| crystal | symmetry | system | functional | result |
|---|---|---|---|---|
| cubic Ba₂AuAs(331) | No. 225 | - | DFT-r2SCAN | surface energy per unit area 0.5 J/m^2 |
| hexagonal Sc₂Ti₃N₃ | No. 194 | - | DFT-r2SCAN | mass density 4.55 g/cm^3; energy relative to competing phases 84 meV/atom; cohesive energy of the solid 6.12 eV per atom; DOS(E_F) 0.53 per eV per atom |
| Ca3Ag2Al7 | R-3m | (10-14) surface | DFT-r2SCAN | vacuum work function 3.4 eV |
| HoIrSb | Pnma | - | DFT-r2SCAN | mass density 12.68 g/cm^3; DOS(E_F) 0.429 per eV per atom |
| rhombohedral Y₂₆Ni₄Co₉PdSi₁₃I₂₅ | No. 146 | - | DFT-r2SCAN | mean atomic volume 28 Å³ per atom |
| rhombohedral MnFe₆Co(101̄0) | No. 166 | - | DFT-r2SCAN | vacuum work function 4.0 eV |
| orthorhombic ZrGa₂(103) | No. 74 | slab: large | BEEF-vdW, on RPBE's structures | H adsorption energy (BEEF-vdW) -0.32 eV |
| Sc6CO6 | R-3m | - | DFT-r2SCAN | mean atomic volume 11 Å³ per atom |
| rhombohedral NiTe(101̄0) | No. 160 | no spin | DFT-r2SCAN | surface energy per unit area 0.6 J/m^2 |
| NaAc2SbO6 | P21/c | - | DFT-r2SCAN | mass density 7.96 g/cm^3; energy relative to competing phases -53 meV/atom; cohesive energy of the solid 5.59 eV per atom |
| triclinic RbMg₆AlGe₃O₁₃(OH)F | No. 2 | - | DFT-r2SCAN | mass density 3.64 g/cm^3; energy relative to competing phases 18 meV/atom; cohesive energy of the solid 5.13 eV per atom |
| hexagonal Li₇Ag₂As₃ | No. 185 | - | r²SCAN+rVV10 | rigidity modulus 27 GPa; Young's modulus 68 GPa |
| tetragonal Pt₅SnSi | No. 123 | - | DFT-r2SCAN | mean atomic volume 16 Å³ per atom |
| rhombohedral ZnBe₄PoTe₄ | No. 160 | interstitial H | r²SCAN+rVV10, against HSE06's band edges | defect formation energy of interstitial hydrogen in the +1 charge state for E_F at the top of the valence band 2.01 eV |
| orthorhombic Rb₂Pt₂In | No. 71 | - | r²SCAN+rVV10 | ΔE_f -0.3 eV per atom |
| rhombohedral Zr₂Ir₃AlGe | No. 160 | - | DFT-PBEsol | ΔE_f -0.9 eV per atom |
| BiScO4 | P-1 | - | r²SCAN+rVV10 | B_0 155 GPa |
| monoclinic Y₂CoMnO₆ | No. 8 | - | DFT-HSE06 | magnetic moment 0.0 μ_B/atom |
| FeHfTe | F-43m | - | DFT-HSE06 | calculated band gap 1.8 eV |
| orthorhombic AlTeAt | No. 62 | Be-for-Al substitution | the study of a defect (r²SCAN+rVV10, along one configuration coordinate) | FWHM of the defect emission band at 300 K 0.33 eV; Huang-Rhys factor of the defect 15.8 |
| monoclinic Ba₂B₄Se₁₃ | No. 14 | - | DFT-HSE06 | ΔE_f -0.7 eV per atom |
| Ba3Lu2O5Cl2 | I4/mmm | - | DFT-r2SCAN | magnetic moment 0.0 μ_B/atom |
| tetragonal Ge₂Si | No. 138 | - | DFT-HSE06 | calculated E_g^dir 2.07 eV; calculated energy gap including spin-orbit interaction 1.26 eV |
| monoclinic CuTiSe₂ | No. 6 | - | optB86b-vdW | mass density 5.83 g/cm^3; DOS(E_F) 0.286 per eV per atom |
| Ac3Cu3P4 | R-3m | - | DFT-r2SCAN | ΔE_f -1.0 eV per atom |
| tetragonal Ir₂VO₆ | No. 136 | - | DFT-r2SCAN | site magnetic moment (max.) 0.94 μB; spontaneous magnetization 0.00 T; unsigned degree of spin polarisation at E_F 0.00 %; energy change from FM to the most stable non-FM ordering -6 meV per magnetic atom |
| orthorhombic Li₂MgBr₄ | No. 69 | - | G₀W₀@r²SCAN | calculated difference between the direct and fundamental G0W0 band gaps without excitonic effects 0.09 eV |
| hexagonal KBaMg₂AgAs₃ | No. 186 | - | DFT-PBEsol | B_0 38 GPa |
| ScAlWO6 | P-31c | - | DFT-r2SCAN | ΔE_f -3.0 eV per atom |
| hexagonal TiSi₂N₄ | No. 194 | - | DFT-r2SCAN | mean atomic volume 10 Å³ per atom |
| cubic ordered Ta₀.₅Nb₀.₅Ru₃ | No. 225 | - | DFT-r2SCAN | magnetic moment 0.0 μ_B/atom |
| tetragonal CaY₂Co₂Si₃O₁₂ | No. 142 | - | r²SCANh | ΔE_f -3.1 eV per atom |